C (Fd$\bar{3}$m, no. 227), (Sn$_{\mathrm{C}}$ + O$_{\mathrm{C}}$) complex, q = +1, S = 1/2, approximate Cs symmetry
functional: r²SCAN on HSE06 geometries
spin population summed over all C atoms: 0.90 electrons
spin population summed over all O atoms: 0.08 electrons
spin population summed over all Sn atoms: 0.01 electrons

4H-SiC, point defect Tc$_{\mathrm{Si}}$, 4H, quasi-cubic Si site, q = 0, S = 1/2, approx. C1 symmetry
functional: r²SCAN on HSE06 geometries
spin population summed over all C atoms: 0.09 electrons
spin population summed over all Si atoms: 0.12 electrons
spin population summed over all Tc atoms: 0.80 electrons